Computed values

compound, system, method, remark, result
"Ru (0001), bare", "reaction HfCp(OMe)3 → C8H13HfO3* + H* (by C-H scission; HfCp(OMe)3 = (cyclopentadienyl)trimethoxohafnium), 1.01 nm² cell", r2SCAN+rVV10, crowded by its periodic images, net Bader charge of the reacting Ru atom at the TS 0.07 e; net Bader charge of the reacting C atom at the TS -0.27 e; net Bader charge of the reacting H atom at the TS -0.01 e
"hydroxylated monoclinic ZrO2(-111), with 4.5 bridging OH per nm², carrying the product of O-H* + RuCp2 → O-Ru(C5H5)* + CpH", "reaction Ru(C5H5)* + H2 → RuH* + CpH, 1.33 nm² cell", r2SCAN+rVV10, the precursor's own reaction is doubtful, net Bader charge of the reacting Ru atom at the TS 1.09 e
a-SiO₂ with a surface OH coverage of 4.1 per nm², "reaction O-H* + RuO4 → O-RuO3(OH)*, 1.45 nm² cell", r2SCAN+rVV10, one patch of a glass that a learned potential made; the slab has a lower form, net Bader charge of the reacting Ru atom at the TS 2.46 e